| Compound | Space group | Case | Method | Remark | Direct nonradiative multiphonon electron capture cross section at T = 300 K, initial charge state -2 [cm²] |
|---|---|---|---|---|---|
| hexagonal La$_2$O$_3$ | P$\bar{3}$m1 | substitutional Ge impurity at the La site, net spin 1 μB at charge -2 and 0 μB at charge -3 | HISS + one-dimensional multiphonon theory with HSE06 coupling | one charge is never the lowest (negative U); it has rearranged away from the named sites; such values missed their lab check badly, and real capture can be far faster | 6.3e-18 |